Computed values

crystal & system & functional & remark & result \\
\hline
bare gold (111) facet & etch step CH3F(g) → CH3 (on 1 Au) + F (on 2 Au) (CH3F breaking its C-F bond), 1.16 nm² cell & r2SCAN+rVV10 & a structure isn't fully relaxed & q_TS(C) of the reacting atom (Bader) 0.04 e; q_TS(F) of the reacting atom (Bader) -0.62 e \\
NiAl (110) surface, no adsorbates & etch step CH3Cl(g) → CH3 (on 1 Al) + Cl (on 1 Al and 2 Ni) (CH3Cl breaking its C-Cl bond), 0.92 nm² cell & r2SCAN+rVV10 & - & q_TS(C) of the reacting atom (Bader) -0.04 e; q_TS(Cl) of the reacting atom (Bader) -0.62 e \\